First-principles data

| formula | space group | theory | volume per atom [Å³/atom] |
|---|---|---|---|
| CrMnAs2 | Pnnm, #58 | r2SCAN meta-GGA | 17.1 |
| YZrIr | P-62m, #189 | r2SCAN meta-GGA | 22.2 |